{"formula": "amorphous-phase Zr2Al2O7", "case": "reaction Zr-O + H2 → Zr-H + H-O of one molecule with one Zr-O bond, at one 2.16 Å bond picked as typical, with the attacked Zr bonded to 6 O, and the leaving O to 1 Al and 2 Zr at angles of 117° and 125° to the bond, before the molecule comes", "xc": "r2SCAN+rVV10", "remark": "a learned potential made the glass", "Bader charge on Zr at the site of attack [e]": 2.70, "net Bader charge on the departing O [e]": -1.48}